When a Zn atom (bonded to 4 O; 3.61 Å from the defect) (the higher in shift of 2 such) at an O vacancy holding one H (charge -1; as H on metal; the missing O was bonded to 4 Zn; nearest metals Zn at 1.9 Å, Zn at 2.0 Å, Zn at 2.1 Å, Zn at 2.2 Å and Zn at 3.4 Å) in a-Ga-Zn-O (cation ratio Ga:Zn = 1:5) is calculated with r²SCAN (remark: not checked against measurements; a learned potential made the glass; it may ionize in a larger cell; metals trap two of the electrons, and in HSE06 such forms are almost never as stable as charge +1; without the cell's charged background, about 0.2 eV higher per unit of positive charge; with the core hole its sign may differ), the initial-state Zn 1s binding-energy shift (relative to its element's mean in the defect-free film) is -0.01 eV and the initial-state Zn 1s binding-energy shift (relative to the same atom without the defect) is -0.07 eV.
We ran GGA-PBEsol on Nb at the coincidence interface of Rh(111) with O-terminated α-quartz SiO2(0001) (one solute atom per 0.81 nm², matched at 13:4 surface cells, rotated by 13.9°, SiO2 strained by -1.5% and -1.5%) (remark: not checked against measurements; an idealized interface, with no sites tried inside the SiO2; may depend strongly on the coverage) and found that its segregation energy from a substitutional site in bulk Rh (negative if bound) (most stable site) is -2.22 eV.